monoclinic HfO2 (P21/c), vacancy of O next to a vacancy of O, on the O site with 4 Hf neighbours at a mean 2.20 Å and the O site with 4 Hf neighbours at a mean 2.20 Å, net spin 1 μB at charge -1 and 0 μB at charge -2 by DFT-r2SCAN (remark: the spin is unsure; such barriers missed their lab check, and real ones can be far lower) -> classical barrier to electron trapping by the defect in charge state -1, from configuration-coordinate curves 0.08 eV, Marcus electron-capture barrier, q = -1 0.08 eV
gaseous HfCp2(NH2), name: amidobis(cyclopentadienyl)hafnium by G0W0@ωB97X-D3(BJ)//ωB97X-D3(BJ) (remark: not checked against measurements) -> IE of occupied level 7, numbered from the top with degenerate levels merged 12.6 eV, IE of occupied level 8, numbered from the top with degenerate levels merged 13.0 eV, IE of occupied level 9, numbered from the top with degenerate levels merged 13.7 eV, IE of occupied level 10, numbered from the top with degenerate levels merged 13.8 eV, IE of occupied level 11, numbered from the top with degenerate levels merged 15.2 eV, IE of occupied level 12, numbered from the top with degenerate levels merged 17.4 eV
chd adsorbed on Rh(111) precovered with 6.0 Cl per nm², 1.01 nm² cell, chd: 1,3-cyclohexadiene by r2SCAN+rVV10//rev-vdW-DF2 (remark: the same calculation in rev-vdW-DF2 missed its lab check on clean surfaces; the slab's lower magnetic state isn't used) -> adsorption energy (negative values indicate binding) -1.48 eV, ΔE_ads relative to the clean surface (positive = weaker adsorption) 1.33 eV
a 5-atom Pd cluster on bare CoSi2(111), ending in a Si-Co-Si trilayer, lowest form found, unreacted with the surface by r2SCAN+rVV10 (remark: this method missed its lab check; a larger cell may hold a lower, longer shape) -> binding energy per atom relative to isolated adatoms (positive = bound) -0.42 eV, single-atom removal energy, referenced to an isolated adatom on the surface -0.22 eV, binding energy per atom relative to free atoms (positive = bound) 5.01 eV
a-GaZnO (Ga:Zn = 1:1), O atom (neighbours Zn at 1.89 Å (which has 3 O), Zn at 1.91 Å (3 O), Zn at 1.95 Å (4 O), Zn at 2.13 Å (4 O); 2.73 Å from the defect) at an O vacancy (charge +2; the missing O was bonded to 1 Ga and 2 Zn; nearest metals Ga at 2.3 Å, Zn at 2.4 Å, Zn at 2.9 Å, Ga at 2.9 Å and Ga at 3.1 Å), broadening = 1 eV, energy calibrated to expt. ZnO peak by r2SCAN with half a core hole (remark: such values missed their lab check; a learned potential made the glass) -> oxygen K-edge photoabsorption onset (defined by σ reaching 0.25 Mb) 531.75 eV, O K-edge absorption centroid position in the 528–548 eV window 538.94 eV, O K-edge XANES peak energy (peak 1 of 2) 533.3 eV, O K-edge XAS peak position (peak 2 of 2) 538.2 eV
Mg monomer at an A step (square microfacet) on Al(111) by transition-state theory on RPBE with r2SCAN+rVV10's prefactor (remark: the same calculation in r2SCAN+rVV10 missed its lab check on barriers; the prefactor is assumed, and may be tenfold off; only a scale, as the barrier is under 3 kT) -> Γex per path for step descent at 250 °C 1.7e+11 s⁻¹, Γex per path for step descent at 400 °C 2.8e+11 s⁻¹
α-cristobalite SiO2(101) with 4.9 single silanols per nm², band of the bend of OH bonded to Si (mixed with the Si-O stretch of OH bonded to Si; motion of the slab's own bonds; the higher in wavenumber of 2 such; 4 modes per cell) at the reacting site before the step O-SiMe3* + WF6 → O-WF5* + SiMe3F (earlier: SiMe3(NMe2) binds at O-H and loses NMe2 as HNMe2), 1.6 nm² cell by DFT-PBEsol (remark: not checked against measurements) -> surface-normal component of the infrared intensity per cell 47 km/mol
amorphous In-Ga oxide (In:Ga = 2:1), O atom (bonded to 1 In and 2 Ga; 3.28 Å from the defect) at an O vacancy holding one H (charge -1; as H on metal; the missing O was bonded to 2 In and 2 Ga; nearest metals In at 1.9 Å, Ga at 2.1 Å, In at 2.2 Å, Ga at 2.3 Å and Ga at 3.4 Å) by DFT-r2SCAN (remark: not checked against measurements; a learned potential made the glass; it may ionize in a larger cell; metals trap two of the electrons, and in HSE06 such forms are almost never as stable as charge +1; includes a lasting rearrangement of the glass; without the cell's charged background, about 0.2 eV higher per unit of positive charge; with the core hole its sign may differ) -> O 1s XPS binding energy shift (initial-state approximation) referenced to the mean of all O sites in the defect-free film -0.14 eV, initial-state ΔBE(O 1s) vs. the same atom without the defect -0.10 eV
amorphous In-Zn oxide (In:Zn = 1:2), O atom (bonded to 1 In and 3 Zn; 3.31 Å from the defect) at an O vacancy (charge +2; the missing O was bonded to 2 In and 2 Zn; nearest metals Zn at 2.1 Å, Zn at 2.3 Å, In at 2.4 Å, In at 2.4 Å and Zn at 2.8 Å) by HSE06 on r2SCAN geometries (remark: such values missed their lab check; a learned potential made the glass; includes a lasting rearrangement of the glass) -> ¹⁷O QCC (C_Q) 3.65 MHz
diffusion of the interstitial F along the Σ11 (113)[1-10] symmetric tilt grain boundary in fluorite NiSi2 by DFT-r2SCAN (remark: not checked against measurements; some host atoms leave their sites in the lowest form) -> migration activation energy Ea,m parallel to [11̄0] 1.81 eV, migration activation energy Ea,m parallel to [332̄] 2.27 eV, migration barrier along the easiest direction, referenced to bulk 0.83 eV, migration barrier in the easiest direction minus the bulk's, plus the segregation energy -1.66 eV
beta-Ga2O3 (C2/m), Li on Ga's site next to Zr on Ga's site, charge +1, spin 1, on the Ga site with 4 O at a mean 1.84 Å and the Ga site with 6 O at a mean 2.00 Å, about C1 symmetry, nucleus: Zr with 6 O at 2.03 to 2.17 Å, part of the defect, 4.85 Å from the atom with the most spin by DFT-HSE06 (remark: the isotropic part lacks core polarization) -> Zr-91 spin-dipolar hyperfine constant A_dip (A∥ = A_iso + 2A_dip) -0.05 MHz
amorphous phase of In-Ga-Zn-O with 3:2:1 cation stoichiometry, O atom (bonded to 3 In and 1 Ga; 3.19 Å from the defect) at an O vacancy holding one H (charge -1; as H on metal; the missing O was bonded to 1 In, 1 Ga and 1 Zn; nearest metals Zn at 1.9 Å, Ga at 1.9 Å, In at 2.2 Å, Ga at 3.2 Å and In at 3.7 Å) by LAK on r2SCAN geometries (remark: such values missed their lab check; a learned potential made the glass; metals trap two of the electrons, and in HSE06 such forms are almost never as stable as charge +1; the sign means little, as η is near 1) -> ¹⁷O QCC (C_Q) -3.00 MHz
otherwise uncovered (101̄0) surface of GaN, reaction SiH2Cl2(g) + NH2* → NH(SiH2Cl)* + HCl(g) (exchange with a surface group; the two bonds swap partners) at a surface Ga atom, neighbouring N site occupied by H, cell area 1.32 nm² by rev-vdW-DF2//r2SCAN+rVV10 (remark: not checked against measurements) -> energy of adsorption before reaction, with negative values for bound states -0.96 eV, net reaction energy including product desorption, from separated reactants to separated products -0.34 eV, ΔE_rxn from the separated reactants to the adsorbed products, prior to desorption -0.63 eV, product desorption energy 0.29 eV
B_Ru substitutional defect in amorphous Ru₈₀P₂₀, site average by DFT-r2SCAN (remark: this method missed its lab check; a learned potential made the glass; some hops differ from the host atom's; sites were chosen for an easy hop of the host's atom) -> vacancy-hop activation energy relative to Ru self-diffusion (migration barrier difference minus binding energy) 0.09 eV
oxidation of the Si–Ge bond in SiGe (modeled as a SiH(GeH₃)(OH)-GeH₃ cluster) by H₂O₂ together with F⁻ in aqueous solution, +3 explicit H2O, [preassociated etchant] = 1 M, stepwise oxidation by B3LYP-D4/C-PCM (remark: this method missed its lab check; ωB97M-V's barriers for Ge and SiGe are far above those from measured etch rates) -> Gibbs free energy at 25 °C of the upper point relative to the lower point (points taken from the ωB97M-V barrier) 63.0 kJ mol⁻¹
bare C54-TiSi2(001), surface Ti atom (bonded to 8 Si, and to F of the adsorbate; 0.1 Å above the adsorbate-free surface's top heavy atom) beside reacted SiMe3F (split into C3H9Si (on Si and Ti) and F (on Ti)), coverage 0.64 per nm² by r2SCAN on r2SCAN+rVV10 geometries (remark: the thin slab distorts; the surface is metastable, as it has a lower form; other products may be lower) -> ground-state Bader charge of Ti 1.50 e, Bader atomic charge q(Ti) in the core-hole final state, hole charge counted 1.08 e